With PBEsol on HSE06 geometries, we obtain for boron replacing carbon neighboring boron replacing carbon in 3C-SiC (F-43m) (3C polytype, charge +1, spin 1/2, about Cs symmetry, nucleus: C with 4 Si at 1.85 to 1.89 Å, 3.01 Å from the atom with the most spin) (remark: probably depends on the cell's size) an isotropic ¹³C hyperfine coupling a of 3.07 MHz, an axial ¹³C hyperfine coupling b (A∥ = a + 2b) of 3.16 MHz and a net spin on the atom (in its Voronoi cell) of 0.029 electrons.
With DD-PBE0 on HSE06 geometries, we obtain for a substitutional hafnium atom in diamond (C) (charge -1, spin 1/2, about D2d symmetry, nucleus: C with 4 C at 1.53 to 1.55 Å, 4.38 Å from the atom with the most spin, mean of 8 alike) an isotropic ¹³C hyperfine coupling a of 9.89 MHz, an axial ¹³C hyperfine coupling b (A∥ = a + 2b) of 0.28 MHz and a net spin on the atom (in its Voronoi cell) of 0.003 electrons.